Computed values

HSE06+SOC run on In0.375Ga0.625As0.125Sb0.875/Al0.5Ga0.5As0.0625Sb0.9375, pseudomorphic on GaSb(001) finished: electron barrier from the first layer into the second = 0.622 eV, hole barrier from the first layer into the second = 0.285 eV, calculated first layer's gap = 0.300 eV, calculated second layer's gap = 1.21 eV
HSE06+SOC run on In0.1875Ga0.8125As0.6875Sb0.3125/Al0.625In0.375As, pseudomorphic on InP(001) finished: electron barrier from the first layer into the second = 0.450 eV, hole barrier from the first layer into the second = 0.591 eV, calculated first layer's gap = 0.569 eV, calculated second layer's gap = 1.61 eV
HSE06+SOC run on Ga0.375In0.625As/AlSb0.875As0.125, pseudomorphic on InAs(110) finished: electron barrier from the first layer into the second = 1.43 eV, hole barrier from the first layer into the second = -0.0657 eV, calculated first layer's gap = 0.121 eV, calculated second layer's gap = 1.49 eV
a dielectric-dependent hybrid+SOC run on K0.5Na0.5Ta0.5Sb0.5O3/PbTiO3 on NdScO3(001) (remark: this method failed a lab check: barrier for electrons) finished: electron barrier from the first layer into the second = -1.03 eV
HSE06+SOC run on In0.5625Al0.1875Ga0.25As/Al0.6875In0.3125As, pseudomorphic on InP(001) finished: electron barrier from the first layer into the second = 0.632 eV, hole barrier from the first layer into the second = 0.195 eV, calculated first layer's gap = 0.882 eV, calculated second layer's gap = 1.71 eV
HSE06+SOC run on In0.8125Ga0.1875As/In0.1875Ga0.8125Sb on In0.75Al0.25As(001) finished: electron barrier from the first layer into the second = 0.866 eV, hole barrier from the first layer into the second = -0.770 eV, calculated first layer's gap = 0.406 eV, calculated second layer's gap = 0.502 eV
HSE06+SOC run on In0.375Ga0.625As0.875Sb0.125/In0.125Al0.5625Ga0.3125As0.4375Sb0.5625, pseudomorphic on InP(001) finished: electron barrier from the first layer into the second = 0.973 eV, hole barrier from the first layer into the second = -0.0945 eV, calculated first layer's gap = 0.502 eV, calculated second layer's gap = 1.38 eV
HSE06+SOC run on Al0.5In0.5As/GaSb, pseudomorphic on In0.875Al0.125As(001) finished: electron barrier from the first layer into the second = 0.356 eV, hole barrier from the first layer into the second = -0.840 eV, calculated first layer's gap = 1.14 eV, calculated second layer's gap = 0.655 eV
HSE06+SOC run on Si0.09375Ge0.90625/Si on Si0.25Ge0.75(001) finished: electron barrier from the first layer into the second = -0.737 eV, hole barrier from the first layer into the second = 0.558 eV, calculated first layer's gap = 0.806 eV, calculated second layer's gap = 0.627 eV
HSE06+SOC run on Cd0.5625Zn0.4375Se/Zn0.1875Cd0.0625Mg0.75Se, pseudomorphic on InP(001) finished: electron barrier from the first layer into the second = 0.777 eV, hole barrier from the first layer into the second = 0.598 eV, calculated first layer's gap = 1.68 eV, calculated second layer's gap = 3.06 eV
HSE06+SOC run on Ga0.8125In0.1875As/In0.25Al0.6875Ga0.0625P, pseudomorphic on GaAs(001) finished: electron barrier from the first layer into the second = 0.129 eV, hole barrier from the first layer into the second = 0.876 eV, calculated first layer's gap = 1.03 eV, calculated second layer's gap = 2.04 eV
HSE06+SOC run on Al0.375In0.625P/Zn0.75Mg0.25Se0.875Te0.125, pseudomorphic on In0.25Ga0.75As(110) (remark: this method failed a lab check: barrier for electrons) finished: electron barrier from the first layer into the second = -0.176 eV
HSE06+SOC run on Al0.75In0.25As/MgS, pseudomorphic on GaAs(110) (remark: this method failed a lab check: barrier for electrons) finished: electron barrier from the first layer into the second = 0.223 eV
HSE06+SOC run on Ga0.5625In0.4375As/In0.4375Al0.5Ga0.0625As0.875Sb0.125, pseudomorphic on InP(001) finished: electron barrier from the first layer into the second = 0.526 eV, hole barrier from the first layer into the second = 0.0915 eV, calculated first layer's gap = 0.627 eV, calculated second layer's gap = 1.25 eV
a dielectric-dependent hybrid+SOC run on β-Al0.25In0.25Ga1.5O3/β-Al1.5In0.25Ga0.25O3, pseudomorphic on β-Al0.75Ga1.25O3(010) finished: electron barrier from the first layer into the second = 1.02 eV, calculated first layer's gap = 5.09 eV, calculated second layer's gap = 6.35 eV
a dielectric-dependent hybrid+SOC run on PbTiO3/CaSnO3, pseudomorphic on Sr0.5Pb0.5Hf0.5Ti0.5O3(001) (remark: this method failed a lab check: barrier for electrons) finished: electron barrier from the first layer into the second = 0.521 eV